Computed values

Task: estimate the SevenNet-l3i5 (machine-learned potential) result for rock-salt titanium monocarbide [Fm-3m].
Answer: polycrystalline P-wave velocity 9.597 km s⁻¹, shear sound speed (polycrystalline) 5.854 km s⁻¹ and Debye temperature derived from elastic moduli 888.0 K
As measured, it has a longitudinal speed of sound of 10.09 km/s (ceramic, 96% dense, pulse-echo ultrasonic), a transverse speed of sound of 6.1 km/s (ceramic, 96% dense, pulse-echo ultrasonic) and a Debye temperature of 929 K (300 K).

Q: What does LDA give for lonsdaleite (carbon) [P6₃/mmc]?
A: The polycrystalline P-wave velocity is 18.23 km s⁻¹, the shear sound speed (polycrystalline) is 12.33 km s⁻¹ and the Debye temperature derived from elastic moduli is 2262 K.
In experiments on C (diamond, 3-layer polytype, Fd-3m), the Debye temperature is 1860 K (calorimetric, fitted where Cm = half of 3R). In experiments on C (diamond, Fd-3m), the longitudinal speed of sound is 18 km/s and the transverse speed of sound is 12300 m/s.